{"compound": "AlH3(NMe3) adsorbed on α-cristobalite SiO2(101) with 4.9 single silanols per nm²", "system": "0.61 intact molecules per nm²", "method": "r2SCAN+rVV10", "d_min(H_ads···H_surf), nonbonded [Å]": 1.61, "largest Δd(Al-N) on adsorption [Å]": -0.045, "largest Δd(Al-H) on adsorption [Å]": 0.016}
{"compound": "Ti(NMe2)4 adsorbed on Si(111), with one H on each top Si atom", "system": "coverage 0.87 per nm², intact", "method": "r2SCAN+rVV10", "d_min(H_ads···H_surf), nonbonded [Å]": 2.26, "largest Δd(Ti-N) on adsorption [Å]": 0.016}
{"compound": "atomic H adsorbed on β-Si3N4(0001) with 6.0 Si-H and 6.0 NH per nm²", "system": "areal density of adsorbates: 0.67 nm⁻²", "method": "r2SCAN+rVV10", "d_min(H_ads···H_surf), nonbonded [Å]": 2.10}